Computed values

Q: What does r²SCAN give for HgZn3Te4 (space group Cm)?
A: The ΔEf is -0.46 eV/atom.

Q: What does AM05 give for WInO4 (space group I41/a) (remark: doubtful: it includes the strain energy of another functional's geometry)?
A: The ΔEf is -1.81 eV/atom.

Q: What does RPA@r²SCAN give for Fe4Si3Ge (space group Im-3m)?
A: The ΔEf is -0.15 eV/atom.

Q: What does r²SCAN give for RuIr (space group #187)?
A: The ΔEf is -0.01 eV/atom.

Task: estimate the PET-OMat-S (machine-learned potential) result for AgMnSe2 (space group #160) (remark: not the ground state).
Answer: ΔEf -0.30 eV/atom

Q: What does MACE-MPA-0 (machine-learned potential) give for YSc4Pd5 (space group #123)?
A: The ΔEf is -0.89 eV/atom.

Q: What does MS-PBEl give for Hf2Zr2S5O (space group #8) (remark: doubtful: it includes the strain energy of another functional's geometry)?
A: The ΔEf is -1.76 eV/atom.

Task: estimate the HSE result for Ti8CoIr7Rh8 (space group #3) (remark: doubtful: it includes the strain energy of another functional's geometry).
Answer: ΔEf -0.80 eV/atom

Q: What does HSE give for Pd2NiSb6 (space group #162) (remark: doubtful: it includes the strain energy of another functional's geometry)?
A: The ΔEf is -0.31 eV/atom.

Q: What does optPBE-vdW give for Y3LuSi4 (space group #8)?
A: The ΔEf is -0.81 eV/atom.

Q: What does GGA-PBEsol give for K4BiSb3S4Se4 (space group #8)?
A: The ΔEf is -0.73 eV/atom.

Task: estimate the GGA-PBEsol result for Hg2SO4 (space group P2/c) (remark: doubtful: it includes the strain energy of another functional's geometry).
Answer: ΔEf -1.00 eV/atom
In the lab, it shows a formation enthalpy of -743.09 kJ/mol (298 K).

Task: estimate the r²SCAN+D3(BJ)-ATM result for Zn2GaPN4 (space group #31).
Answer: ΔEf -0.62 eV/atom

Task: estimate the HSE result for BaPd5Ga2 (space group #71) (remark: doubtful: it includes the strain energy of another functional's geometry).
Answer: ΔEf -0.79 eV/atom

Q: What does MS2 give for Pb5SnS4Se2 (space group #164) (remark: doubtful: it includes the strain energy of another functional's geometry)?
A: The ΔEf is -0.51 eV/atom.

Task: estimate the LDA result for ScAuIn (space group #187) (remark: doubtful: it includes the strain energy of another functional's geometry).
Answer: ΔEf -0.61 eV/atom